Rb<sub>4</sub>TiSe<sub>4</sub> [No. 114], spin polarization neglected
functional: DFT-PBE
density ρ: 3.36 g/cc
cohesive energy per atom: 3.32 eV/atom

CsFeCl<sub>4</sub> [No. 14]
functional: r²SCAN+U+rVV10
density ρ: 3.30 g/cc
experiment: CsFeCl4 (BaSO4 type, Pnma): density 2.74 g/cm³ (single crystal)

Zn(OH)<sub>2</sub>·H<sub>2</sub>O [No. 33]
functional: r²SCAN+rVV10
density ρ: 3.02 g/cc
decomposition energy (negative if stable): 25 meV atom⁻¹
cohesive energy per atom: 3.64 eV/atom

NaV<sub>2</sub>O<sub>4</sub> [No. 11]
functional: DFT-r2SCAN
density ρ: 3.79 g/cc
decomposition energy (negative if stable): 44 meV atom⁻¹
cohesive energy per atom: 5.63 eV/atom